First-principles data

PBEsol run on D88 Zr5Si3 finished: modulus of rigidity = 89 GPa, elastic modulus (E) = 219 GPa [lab value: Young's modulus 220 GPa]
QSGW run on AlZn2O2N in Cmc21 finished: lowest direct quasiparticle bandgap at the QSGW level = 4.98 eV
r2SCAN run on hexaindium heptasulfide in P21/m, (10-2) surface plane (remark: on (10−2), C next to In, H to In and S) finished: activation barrier Ea for CH4(ads) dissociation calculated with the r2SCAN functional = 1.94 eV, r2SCAN activation energy for CH4 dissociation from the gas phase = 1.854 eV, ETS for CH4 dissociation in r2SCAN = 1.85 eV
r2SCAN+rVV10 run on Sn2BaP2 in R-3m finished: calculated density = 5.29 g/cm^3, decomposition energy (negative if stable) = 5 meV/atom, cohesive energy per atom = 3.85 eV per atom